When a lone Hf adatom at a square-microfaceted A step on Pt(111) is calculated with GGA-PBEsol (remark: the adatom is metastable, as it's lower once it enters or rearranges the surface), the energy change on moving from the terrace to the foot of the step is -1.559 eV. When an ordered monolayer of the phosphonic acid C18H39O3P (R-PO(OH)2 → RPO3H* + ½ H2, R = octadecyl) on bare Co(0001) surface is calculated with BEEF-vdW on rev-vdW-DF2 geometries (remark: not checked against measurements; a small difference, which magnifies errors), the ΔE_rxn per additional molecule for a coverage change from 3.17 to 3.81 nm⁻² (exothermic if negative) is 0.0 eV and the ΔE_rxn per additional molecule for a coverage change from 3.81 to 4.76 nm⁻² (exothermic if negative) is -4.0 eV.